DFT-HSE06 predicts that the gadolinium scandium phosphide GdScP2 (R-3m) has a calculated bandgap of 0.0 eV.
DFT-r2SCAN gives Fe4Co4SiGe3 (Pm) a net magnetic moment μ of 1.2 μ_B/atom.
DFT-r2SCAN predicts that LiHg2AlSe4 (I-4) has a minimum optical phonon frequency ω_min at the Γ point (imaginary modes negative) of 29.39 cm^-1.
SCAN gives MgGaAlS3Se (Cm) (remark: doubtful: it includes the strain energy of another functional's geometry) an energy relative to the ordered P1 structure of 17.23 meV per atom.